Calculated properties

| formula | space group | case | theory | remark | result |
|---|---|---|---|---|---|
| gas-phase dissociative ionization e⁻ + SbH2(NHtBu) → SbH2 + NHtBu⁺ (rearranged) + 2 e⁻ | - | - | B2GP-PLYP-D3(BJ)//ωB97X-D3(BJ) | not checked against measurements | thermochemical threshold energy at 0 K 7.26 eV |
| adsorbate-free Ta (110) facet | - | C atom (bonded to 3 H and N; one of 4 alike) of intact adsorbed SiMe2(NMe2)2, adsorption density 0.81 nm⁻² | r2SCAN ΔSCF on r2SCAN+rVV10 geometries | its lab check passed, but had no case like this; at best metastable, as a reacted form is lower | core-level C 1s binding energy (from the Fermi level, calibrated to one measured line) 286.06 eV |
| sphalerite-structure AlN:(Be,Sn) with 25 at.% Be and 25 at.% Sn relative to all cations | - | stress-free, Al24Be12Sn12N48 SQS supercell, one configuration | LDA | not checked against measurements | lattice constant a 4.385 Å |
| W on Zn's site with added H near the interface of amorphous HfO2 on amorphous InGaZn4O7 | - | 2.7 Å into the amorphous InGaZn4O7 from interface 1 | HSE | one site in one model; includes a wider rearrangement of the stack; an unsure charge correction; its depth differs with its charge; not checked against measurements | passivation reaction energy (negative if exothermic) exchanging atoms with H2 molecules (Fermi level at mid-gap of amorphous InGaZn4O7) -1.29 eV |
| aqueous conversion of [Zn(C7H3NO4)(H2O)3] (octahedral, singlet, ligand bound by 2 carboxyl O and 1 ring N) to [Zn(C7H3NO4)(H2O)2] (trigonal bipyramidal, singlet, ligand bound by 2 carboxyl O and 1 ring N) | - | balanced by liquid water; ligand, in any protonation state: dipicolinate | ωB97M-V/SMD//B3LYP-D4 with 12 explicit outer waters and a learned potential's vibrations | not checked against measurements; unsure by about 10 kJ/mol | standard Gibbs energy change at 25 °C 7.0 kJ/mol |
| H_i near SiO2 on polar-face 4H-SiC (model 3) | - | 2.4 Å from interface 2 on the amorphous SiO2 side, C face (000-1) of 4H-SiC, q = +1: 1 O bonds, q = -1: 1 O bonds | TASK | one site in one model; includes a wider rearrangement of the stack; its rebonding leaves an atom further out short of a bond; involves a charge that breaks a bond of the interface's own; the H stays a proton, with its electrons on the stack's own atoms; the same calculation in HSE06 missed its lab check | transition level above valence band of 4H-SiC (0/-1) 1.62 eV |
| gas-phase dissociative electron attachment e⁻ + CrO2H(NMe2) → CrO2H + NMe2⁻ | - | - | CCSD(T)//ωB97X-D3(BJ) | not checked against measurements; some of this molecule's thresholds have a large triples correction | thermochemical threshold energy at 0 K 3.29 eV |
| reaction MoCp2Cl2(g) + 1/2 Si2H6(g) → Mo(s) + 2 CpH(g) + SiCl2(g) + 1/2 H2(g) | - | - | CCSD(T) with measured sublimation enthalpies | - | reaction enthalpy at 298 K 0.69 eV |
| protonolysis reaction MoH3Cl(g) + H2(g) → MoH4(g) + HCl(g) | - | - | ωB97M-V//ωB97X-D3(BJ) | this method missed its lab check on activation energies; the saddle lies below the separated products | activation enthalpy at 298 K (from separated reactants, triplet path) 134.7 kJ/mol |
| alpha-quartz SiO2 | P3221 | S on O's site next to Sn on Si's site, net spin 0 μB at charge +2 and 1 μB at charge +1, in a metastable form at charge +2 | HSE | it has rearranged away from the named sites; one charge is never the lowest (negative U); one vibration describes it poorly; such barriers missed their lab check, and real ones can be far lower | classical capture barrier from the configuration-coordinate curves (hole capture at charge +1) 1.30 eV |
| gas-phase protolysis Ru(CH3)Cp(CO)2 + CH3OH → Ru(CH3O)Cp(CO)2 + CH4 | - | - | transition-state theory with Eckart tunneling on PW6B95-D3(BJ)//ωB97X-D3(BJ) | the same calculation in ωB97M-V missed its lab check on rates | log10 of the rate constant in cm³ molecule⁻¹ s⁻¹ (100 °C, high-pressure limit) -36.8; log10 of the rate constant in cm³ molecule⁻¹ s⁻¹ (200 °C, high-pressure limit) -32.2; log10 of the rate constant in cm³ molecule⁻¹ s⁻¹ (300 °C, high-pressure limit) -29.2; log10 of the rate constant in cm³ molecule⁻¹ s⁻¹ (400 °C, high-pressure limit) -27.0 |
| surface reaction RuF5* → RuF4* + F* on the (110) face of CsCl-type RuSi with mixed Ru–Si termination and 16.5 preadsorbed Ru per nm² | - | surface cell area 0.97 nm² | rev-vdW-DF2 | this method missed its lab check on clean surfaces' barriers; the program warned about an electronic state; it may split as it lands | activation barrier from the adsorbed reactant 0.41 eV |
| B-doped InGaZnO₄ (R3m, 6.25% of Zn sites, 7.7×10²⁰ cm⁻³) | - | crystal with separate Ga and Zn layers, neutral dopants in a periodic supercell, undoped r2SCAN lattice parameters, C_s site symmetry, without SOC | LAK on r2SCAN geometries | the same calculation in HSE06 missed its lab check; another form is close in energy, and other methods may prefer it | rise of the absorption edge (undoped host with as many electrons in rigid bands) 0.979 eV; optical effective mass (undoped host with as many electrons in rigid bands) 0.394 m_e; unscreened plasma energy (undoped host with as many electrons in rigid bands) 1.64 eV |
| hydroxylated (0001) surface of wurtzite ZnO with 5.6 bridging OH groups per nm² | - | surface Zn atom (bonded to 4 O; 1.3 Å below the adsorbate-free surface's top heavy atom; one of 2 alike) beside intact adsorbed H2O, adsorption density 0.92 nm⁻² | r2SCAN ΔSCF on r2SCAN+rVV10 geometries | the slab has an unscreened polarization field; the slab's own field lowers the top's lines by roughly 0.2 eV against the substrate's; its calibration, in a metal, may not carry over; a bond of the surface opens | core-level Zn 2p3/2 binding energy (from the vacuum level of the adsorbate-free surface, calibrated to one measured line) 1024.50 eV |
| wurtzite GaN | P63mc | Fe on Ga's site next to P on N's site, charge +1, spin 2, about C3v symmetry, nucleus: Ga with 4 N at 1.96 Å, 5.58 Å from the atom with the most spin | PBEsol on HSE06 geometries | may be spin-contaminated | quadrupole coupling eQVzz/h of ⁶⁹Ga -0.04 MHz; net spin on the atom (in its Voronoi cell) 0.000 electrons |
| 4H-SiC | - | interstitial F neighboring B replacing Si (F_{i}–B_{Si}), 4H polytype, charge -1, spin 1/2, on the quasi-cubic site of Si, about C1 symmetry, nucleus: Si with 4 C at 1.83 to 1.91 Å, 1.83 Å from the atom with the most spin | r2SCAN on HSE06 geometries | this charge is never the stable one | net spin on the atom (in its Voronoi cell) 0.007 electrons |
| HfC | Fm-3m | interstitial Re | RPBE on r2SCAN geometries | not checked against measurements | solution energy (against bulk Re) 9.61 eV |
| H at an interstitial site in amorphous In-Sn-Zn oxide (In:Sn:Zn = 4:1:1 at. ratio) | - | averaged over samples, E_F at the CBM, relative to ½H2 | r²SCAN | a learned potential made the glass; not checked against measurements | formation energy at the most stable site (charge +1) -1.67 eV; formation energy at the most stable site (charge -1, counting only the hydride at -1) 1.27 eV |
| amorphous In-Ga-Zn oxide (In:Ga:Zn = 1:1:2) | - | In atom (bonded to 4 O at 2.03 to 2.21 Å), defect-free, quenched sample 8 | r2SCAN with semicore states | such values missed their lab check, which had only other elements; a learned potential made the glass | quadrupole coupling C_Q of ¹¹⁵In -394 MHz |
| GaN/SiO2 heterostructure formed on the polar surfaces of GaN | - | Ga atom (bonded to 1 H at 1.54 Å and 3 N at 1.96 to 2.01 Å; bonded to the added H; 0.6 Å into the GaN from the interface at the Ga face (0001) of GaN) at an O vacancy with added H (charge -1; 0.9 Å into the amorphous SiO2 from the interface at the Ga face (0001) of GaN) in a stack | PBEsol ΔSCF on HSE06 geometries | atoms' shifts narrowly missed their lab check; one small model of the interface; atoms move off their sites | core-level Ga 2p binding-energy shift (relative to the mean line inside the GaN without the defect) -0.85 eV; initial-state part of the Ga 2p shift (relative to the mean line inside the GaN without the defect) -0.90 eV; final-state (screening) part of the Ga 2p shift (relative to the mean line inside the GaN without the defect) 0.05 eV |
| protonolysis reaction GeCl3F(g) + HF(g) → GeCl2F2(g) + HCl(g) | - | - | transition-state theory with Eckart tunneling on ωB97M-V//ωB97X-D3(BJ) | this method missed its lab check on rates | log10 of the reaction probability per collision (100 °C, high-pressure limit) -17.9; log10 of the reaction probability per collision (200 °C, high-pressure limit) -15.0; log10 of the reaction probability per collision (300 °C, high-pressure limit) -13.1; log10 of the reaction probability per collision (400 °C, high-pressure limit) -11.8 |
| a-Ga-Zn-O (cation ratio Ga:Zn = 2:1) | - | O atom (bonded to 2 Ga and 1 Zn; 3.24 Å from the defect) at an O vacancy (charge 0; the missing O was bonded to 2 Ga and 2 Zn; nearest metals Zn at 1.6 Å, Zn at 1.6 Å, Ga at 1.9 Å, Ga at 2.5 Å and Ga at 3.5 Å) | HSE06 on r2SCAN geometries | such values missed their lab check; a learned potential made the glass | quadrupole coupling C_Q of ¹⁷O 5.42 MHz |
| nickel silicide NiSi2 | Fm-3m | Cd diffusing by the vacancy mechanism, Si-site substitutional–vacancy pair, vacancy also on the Si site | PBEsol on r2SCAN geometries | the same calculation in r2SCAN missed its lab check; an upper bound | activation energy of diffusion at a fixed vacancy concentration 1.29 eV |
| W substituting for Sc at the coincidence interface of Al3Sc(111) with N-terminated WC-type TaN(0001) | - | lowest-energy site, one solute atom per 0.87 nm², 1:4 surface unit cell match, twist angle 0°, TaN strain -1.6% and -1.6% | r²SCAN | an idealized interface, with no sites tried inside the TaN | shortest W-Al distance from the solute 2.77 Å; Bader charge of the W solute -2.69 e; Voronoi volume of the W solute 16.2 Å³ |
| H3PO4-induced splitting of SiH(GeH3)2-OH (SiGe model cluster) at its Si–O bond under aqueous conditions | - | direct mechanism with no adduct intermediate, 3 additional explicit waters, etchant concentration 1 mol/L | PBE0-D3(BJ)/SMD//B3LYP-D4 | this method missed its lab check | Gibbs energy barrier at 25 °C (largest rise from the reactants or any minimum reached first) 57.0 kJ/mol; log10 of the Eyring rate per bond in s⁻¹ (25 °C, 1 mol/L of etchant) 2.8 |
| a-In-Ga-O (cation ratio In:Ga = 1:5) | - | Ga atom (bonded to 4 O; 3.90 Å from the defect) at interstitial H (charge -1; as a hydroxyl; nearest metals Ga at 2.6 Å, Ga at 2.6 Å, Ga at 2.8 Å, Ga at 2.8 Å and In at 3.0 Å) | HSE06 on r2SCAN geometries | such values missed their lab check; a learned potential made the glass; the structure isn't a minimum in HSE06; metals trap two of the electrons, and in HSE06 such forms are almost never as stable as charge +1; includes a lasting rearrangement of the glass; the sign means little, as η is near 1 | quadrupole coupling C_Q of ⁷¹Ga 19.2 MHz |
| O vacancy in the interface region of SiO2 on Si(001), model 3 | - | at a depth of 5.6 Å in amorphous SiO2 from interface 1, 2-fold coordinated by Si | r²SCAN | one site in one model; one charge is only metastable; includes a wider rearrangement of the stack; not converged with the cell's size; the same calculation in HSE06 missed its lab check | transition level above valence band of Si (+2/+1) 0.90 eV; transition level above valence band of Si (+2/0) -0.53 eV |
| clean TiN(100) surface | - | ordered monolayer of the sulfonic acid C4H10O3S (R-SO3H → RSO3* + ½ H2, R = butyl), molecular coverage 4.48 nm⁻², 2 per periodic cell | optB88-vdW on rev-vdW-DF2 geometries | not checked against measurements | reaction energy per molecule (from the uncoated surface and the gas, negative if favourable) -3.20 eV |
| amorphous In-Ga-Zn oxide (In:Ga:Zn = 1:3:6) | - | Zn atom (bonded to 4 O; to 5 O without the defect; 3.28 Å from the defect) at interstitial H (charge +1; as a hydroxyl; nearest metals Ga at 2.4 Å, Zn at 2.6 Å, Zn at 2.6 Å, Ga at 2.8 Å and Zn at 3.1 Å) | LAK on r2SCAN geometries | such values missed their lab check; a learned potential made the glass | quadrupole coupling C_Q of ⁶⁷Zn 37.2 MHz |
| Sn-doped AlP (F-43m, 3.8×10²⁰ cm⁻³, 1.56% of Al sites substituted) | - | without spin-orbit coupling, periodic arrangement of neutral dopant atoms, undoped bulk r2SCAN cell dimensions | LAK on r2SCAN geometries | not checked against measurements | number of free electrons per dopant 1 |
| Si(100)-(2×1), with one OH and one H on each dimer, and every OH on the same side of the row | - | F atom (in a molecule with no bond to the surface; bonded to Cl; accepting an H bond from O; one of 2 alike) of intact adsorbed ClF3, coverage 0.85 per nm² | r2SCAN ΔSCF on r2SCAN+rVV10 geometries | the surface is metastable, as it has a lower form; at best metastable, as a reacted form is lower; less sure, as electrons probably drifted into a level that the hole pulls down | core-level F 1s binding energy (from the vacuum level of the adsorbate-free surface, calibrated to one measured line) 688.67 eV |
| clean cubic TaN(100) in a distorted geometry | - | Si atom (bonded to 2 H and 2 Cl, and to N of the surface) of intact adsorbed SiH2Cl2, adsorption density 0.65 nm⁻² | PBEsol ΔSCF on r2SCAN+rVV10 geometries | not checked against measurements; the thin slab distorts; the surface is metastable, as it has a lower form; the slab is probably too thin, so it may be 0.4 eV off; at best metastable, as a reacted form is lower | core-level Si 2p3/2 binding-energy shift (relative to Si bonded to 2 H and 2 Cl in gaseous SiH2Cl2, after adding the adsorbate-free surface's work function) -3.29 eV |